Computed values

With r2SCAN+rVV10, we obtain for the (001) facet of tetragonal Sc₂Mg₂Ru intermetallic (I4/mmm) (alternative slab cut) a surface energy of 0.98 J/m². Calculations on the (103) facet of monoclinic CuMg₄O₅ (copper magnesium oxide) (C2/m) with r2SCAN+U yield a surface energy of 1.03 J/m².